First-principles data

[PBE+D3(BJ)] Ga4N3Cl3, freestanding sheet, uniaxial Δa/a_0 = +2%, with a the shortest lattice vector (remark: doubtful): ionization potential = 6.59 eV
[GGA-PBE] WSSe, freestanding sheet, in-plane ε_xx = ε_yy = +2.4% (remark: doubtful): ionization potential = 5.51 eV
[HSE] Cs2O, sheet: ionization potential = 2.30 eV
[GGA-PBE] WMoTe4, sheet: ionization potential = 4.78 eV